First-principles data

The reaction NH3(g) → N(surface) + 3/2 H2(g) on initially bare Rh(100), after adsorbing 0.9 N per nm² (1.15 nm² cell) was studied in RPBE//r²SCAN+rVV10 (remark: r2SCAN+rVV10 missed its lab check), where its mean reaction energy (from zero up to this coverage) equals 0.67 eV.
Within RPBE//r²SCAN+rVV10, the reaction HF(g) → HF(surface, split or whole) on F-decorated α-quartz SiO2(0001) (9.7 per nm²) after adsorption of 4.2 HF per nm² (A = 1.44 nm² per surface cell) (remark: not checked against measurements; a rebuilt layer, which a real surface needn't reach) is found to have a mean reaction energy (from zero up to this coverage) of -0.34 eV and a mean reaction energy (from 2.8 per nm² up to this coverage) of -0.37 eV.
The reaction HCl(g) → Cl(surface) + 1/2 H2(g) on Cl-adsorbed Si(111) (θ = 1.3 Cl/nm², clean starting surface: 2×2 with adatoms and rest atoms) (A = 1.53 nm² per surface cell) was studied in r²SCAN+rVV10 (remark: this method missed its lab check on metals), where its mean reaction energy (from zero up to this coverage) equals -1.82 eV.
The reaction H(surface) + 1/2 Cl2(g) → Cl(surface) + 1/2 H2(g) on partially Cl-substituted Ge(110):H (one H per top Ge atom, 0.7 H nm⁻² exchanged for Cl) (A = 1.36 nm² per surface cell) was studied in rev-vdW-DF2//r²SCAN+rVV10 (remark: r2SCAN+rVV10 missed its lab check on metals), where its mean reaction energy (from zero up to this coverage) equals -1.63 eV.
The reaction HBr(g) → HBr(surface, split or whole) on initially bare GaN(10-10), after adsorbing 4.1 HBr per nm² (0.99 nm² cell) was studied in r²SCAN+rVV10 (remark: not checked against measurements), where its mean reaction energy (from zero up to this coverage) equals -3.38 eV and its mean reaction energy (from 3.0 per nm² up to this coverage) equals -3.45 eV.
Within rev-vdW-DF2//r²SCAN+rVV10, the reaction HF(g) → HF(surface, split or whole) on initially bare 4H-SiC(11-20), after adsorbing 14.9 HF per nm² (1.07 nm² cell) (remark: r2SCAN+rVV10 missed its lab check on metals; a rebuilt layer, which a real surface needn't reach) is found to have a mean reaction energy (from zero up to this coverage) of -2.57 eV and a mean reaction energy (from 11.2 per nm² up to this coverage) of -1.52 eV.
The reaction F(g) → F(surface) on silver (100) surface, bare before adsorption, with 6.0 × 10¹⁴ F atoms/cm² adsorbed (A = 1.33 nm² per surface cell) was studied in rev-vdW-DF2//r²SCAN+rVV10 (remark: r2SCAN+rVV10 missed its lab check), where its mean reaction energy (from zero up to this coverage) equals -3.77 eV.
Within rev-vdW-DF2//r²SCAN+rVV10, the reaction HF(g) → HF(surface, split or whole) on hydroxylated α-Al2O3(1-102), with 4.1 terminal OH and 4.1 bridging OH per nm², after adsorbing 0.8 HF per nm² (A = 1.22 nm² per surface cell) (remark: not checked against measurements; the starting surface has a lower form) is found to have a mean reaction energy (from zero up to this coverage) of -2.34 eV.